First-principles data

According to r²SCAN, the (11-2) surface plane of triclinic Be8Se8O33 in P1 has a surface energy γ of 0.51 J/m².
According to r²SCAN, trigonal Zr18GaZn16N36 in P3m1 has a modulus of elasticity in shear of 83 GPa and a Young's modulus of elasticity of 217 GPa.
At the r²SCAN+rVV10 level, rhombohedral ScMgSi2Te6 in R3 shows a formation energy of -0.58 eV atom⁻¹.
According to r²SCAN, the (110) surface plane of tetragonal Nb5P4 in I4/m has a ΔE_ads of undissociated H2 at the r²SCAN level of -0.28 eV.
At the HSE06 level, Mg3Cr2O9 in Cmcm shows a computed minimum vertical gap between the valence and conduction bands of 4.04 eV.
According to r²SCAN+U, monoclinic Ti16Fe12Ca3GeO48 in Cm has a formation energy of -2.71 eV atom⁻¹.
At the r²SCAN+U level, cubic Ni6TeO8 in Fm-3m shows a maximum local moment m_max of 1.68 μ_B, a saturation magnetisation μ_0M_s of 0.00 T and a min(E_non-FM) − EFM of -96 meV per magnetic atom.
According to optB86b-vdW, rhombohedral CuIrBa2 in R3m has a D_calc of 6.51 g cm⁻³, a formation energy with respect to competing phases of 4 meV/atom and a DOS at the Fermi level of 0.32 per eV per atom.
At the r²SCAN level, orthorhombic Pd3LaSi2 in Imma shows a D_calc of 8.17 g cm⁻³, an atomization energy per atom of 5.09 eV atom⁻¹ and a DOS at the Fermi level of 0.483 per eV per atom.
At the r²SCAN level, orthorhombic OsMoB4 in Pmma shows a formation energy of -0.38 eV atom⁻¹.
At the r²SCAN level, monoclinic GaSbO4 in P21/c shows a modulus of elasticity in shear of 108 GPa and a Young's modulus of elasticity of 276 GPa.
At the HSE06 level, K3DyMgHfO6 in P6322 (remark: 4f moments left out) shows a magnetization M of 0.00 μ_B/atom.